First-principles data

DFT (r2SCAN) gives Ba$_2$MnTaO$_6$ (No. 131) a bulk modulus of 161 GPa. DFT (r2SCAN) gives MnFeHfN3 (C2/m) a volume of 11 Å³ per atom. r2SCAN+U predicts that LiCrBO$_3$(OH) (No. 9) has a magnetic moment of 0.0 μB per atom. DFT (r2SCAN) predicts that MgCoC (No. 156) (remark: the magnetic order is undecided) has a largest atomic moment of 1.92 μB, a magnetisation of 0.45 T, a size of the spin polarisation at Fermi level of 53 % and a lead of parallel spins over the best other order of 0.0 meV per magnetic atom. DFT (r2SCAN) predicts that the (010) surface of LuMoO4F (P21/c) has a surface energy of 0.5 J/m². DFT (r2SCAN) gives InMo$_3$O$_3$ (No. 12) a volume of 15 Å³ per atom. r2SCAN+U+rVV10 predicts that CoSbF$_6$ (No. 143) has a largest atomic moment of 2.66 μB, a magnetisation of 0.00 T and a lead of parallel spins over the best other order of -13 meV per magnetic atom. r2SCAN+U predicts that szomolnokite (FeSO$_4$·H$_2$O) has a magnetic moment of 0.0 μB per atom. r2SCAN+rVV10 gives zirconyl nitrate (No. 148) a theoretical band gap of 3.8 eV. DFT (r2SCAN) gives B5C2 (P21/c) a theoretical band gap of 3.4 eV. DFT (r2SCAN) predicts that CeN (Fm-3m) has a theoretical band gap of 0.0 eV. In experiments on CeN (Fm-3m), the band gap is 0 eV (a metal, no gap). r2SCAN+rVV10 predicts that Hg$_2$OS (No. 2) has a magnetic moment of 0.0 μB per atom.